Simulation summary

Q: What does WC give for the (11-20) surface plane of hexagonal MnO2Zn (P-6m2, #187) (3.6 Å slab) (remark: not the ground state)?
A: The electronic density of states near the Fermi level (within about 0.2 eV) is 0.152 states/eV per atom, the spin polarisation near the Fermi level is 52.22 % and the largest local spin magnetic moment μ_spin is 4.543 Bohr magnetons.

Q: What does DFT (r2SCAN) give for the (11-20) surface of RuNiAl6 (P-6m2) (4.2 Å film)?
A: The electronic density of states near the Fermi level (within about 0.2 eV) is 0.327 states/eV per atom.

Task: estimate the DFT (r2SCAN) result for orthorhombic MoNbW2 (Cmm2, #35).
Answer: electronic density of states near the Fermi level (within about 0.2 eV) 0.386 states/eV per atom and average v_F 7.572 10⁵ m/s

Q: What does revPBE give for a (110) thin film of MnRh (approx. thickness 8 Å, Fe instead of the outermost Mn)?
A: The electronic density of states near the Fermi level (within about 0.2 eV) is 1.032 states/eV per atom, the spin polarisation near the Fermi level is 26.43 % and the largest local spin magnetic moment μ_spin is 3.260 Bohr magnetons.

Task: estimate the DFT (PBE) result for the (11-20) surface plane of rhombohedral Cu3Zn (R-3m, #166) (6.4 Å slab).
Answer: electronic density of states near the Fermi level (within about 0.2 eV) 0.375 states/eV per atom

Task: estimate the DFT (PBEsol) result for the (010) surface plane of orthorhombic SiTi (Cmmm, #65) (8.2 Å slab).
Answer: electronic density of states near the Fermi level (within about 0.2 eV) 0.882 states/eV per atom

Task: estimate the DFT (PBE) result for a (010) film of Ca2AgSi (about 8 Å thick (on the ordered crystal's own axes)).
Answer: electronic density of states near the Fermi level (within about 0.2 eV) 0.594 states/eV per atom

Q: What does rev-vdW-DF2 give for the (001) surface of PdSe2 (Pa-3) (9.4 Å film)?
A: The electronic density of states near the Fermi level (within about 0.2 eV) is 0.417 states/eV per atom.

Q: What does rev-vdW-DF2 give for tetragonal BiMoN3 (P4mm, #99)?
A: The electronic density of states near the Fermi level (within about 0.2 eV) is 0.130 states/eV per atom.

Task: estimate the DFT (r2SCAN) result for the (100) surface plane of tetragonal Co2Si2Zr (I4/mmm, #139) (3.7 Å slab).
Answer: electronic density of states near the Fermi level (within about 0.2 eV) 0.770 states/eV per atom

Task: estimate the DFT (PBE) result for the (001) surface plane of cubic Fe (Fd-3m, #227) (7.7 Å slab).
Answer: electronic density of states near the Fermi level (within about 0.2 eV) 1.052 states/eV per atom, spin polarisation near the Fermi level -32.87 % and largest local spin magnetic moment μ_spin 2.942 Bohr magnetons

Q: What does r2SCAN+rVV10 give for Zn3SiSe (P3m1)?
A: The electronic density of states near the Fermi level (within about 0.2 eV) is 0.149 states/eV per atom.